Re3Fe2Ni2 [Imm2], at 15 GPa by HSE06 => theoretical energy band gap 0.0 eV
RhNi4 [I4/mmm], -1% biaxial strain in the (001) plane by PBEsol => theoretical energy band gap 0.0 eV
BaHf4O9 [Pmmn] by HSE06 => theoretical energy band gap 6.1 eV
Ge7Si [P-4m2] by HSE03 => theoretical energy band gap 0.7 eV
ScGe2SbTe5 [P3m1], +1% biaxial strain in the (0001) plane by GW (G₀W₀@r²SCAN) => theoretical energy band gap 0.6 eV
FeNi3 [I4/mmm], on the lattice of FePd3 by PBEsol+DMFT => theoretical energy band gap 0.0 eV
cesium manganese iodide [Pm-3m] by HSE06 => theoretical energy band gap 2.4 eV
2H-TaS2 [P63/mmc], +0.5% biaxial strain in the (0001) plane by r²SCAN+D3(BJ) => theoretical energy band gap 0.0 eV
RbSbF4 [C2] by HSE06 => theoretical energy band gap 5.7 eV
SrHgAs [P-6m2], on the lattice of SrAuAs by LDA => theoretical energy band gap 0.0 eV
SnSiNi6Ge4 [P6/mmm] by WC => theoretical energy band gap 0.0 eV
KLiMnO2 [C2/m], spins ferromagnetic by LDA+U => theoretical energy band gap 1.0 eV
BaMnNiP2 [I-4m2] by PBEsol => theoretical energy band gap 0.0 eV
TiV5C4 [P4/m] by AM05 => theoretical energy band gap 0.0 eV
TiNi3 [P63/mmc] by OFR2 => theoretical energy band gap 0.0 eV
Ta4V5 [I4/mmm] by HSE06 => theoretical energy band gap 0.0 eV
Ca2ScPt7P3 [I-4m2] by optB86b-vdW => theoretical energy band gap 0.0 eV
ordered WTe1.75S0.25 [Pm] by TM => theoretical energy band gap 0.0 eV
Ta3TiC2Pb2 [P3m1] by HSE06 => theoretical energy band gap 0.0 eV
CrIrTe [Cmcm], at 2 GPa by HSE06+D3(BJ) => theoretical energy band gap 0.0 eV
Cu2HfSe3 [C2/m] by HSE06 => theoretical energy band gap 1.5 eV
orthorhombic silicon diselenide, +3% biaxial strain in the (001) plane by GLLB-SC => theoretical energy band gap 3.5 eV; vs experiment: unstrained SiSe2 (phase not stated): band gap 2.4 eV
PbBi2S4 [R-3m], -2% biaxial strain in the (0001) plane by evGW@r²SCAN => theoretical energy band gap 1.4 eV
Cs2RuCl2Br4 [I4/mmm] by HSE06 => theoretical energy band gap 1.6 eV
Mg3Nb6O11 [P-3m1], +1.5% biaxial strain in the (10-10) plane, other dimensions held by HSE06 => theoretical energy band gap 1.2 eV
Pd5Ag [C2/m], -1% biaxial strain in the (001) plane by HSE06 => theoretical energy band gap 0.0 eV
Cu6TaVTe8 [P-4m2] by HSE06 => theoretical energy band gap 1.5 eV
Ca3PbSe4 [P4/mmm] by WC => theoretical energy band gap 1.0 eV
Sc6CSb [R-3] by HISS => theoretical energy band gap 0.0 eV
P2OS2 [C2/m] by OFR2 => theoretical energy band gap 1.3 eV
trinickel aluminide [I4/mmm] by OFR2 => theoretical energy band gap 0.0 eV; vs experiment: Ni3Al (Cu3Au type, Pm-3m): band gap 0 eV (a metal, no gap)
Li2TeF6 [P-31m], P-31m order with 33% unlike pairs by HSE06 => theoretical energy band gap 3.4 eV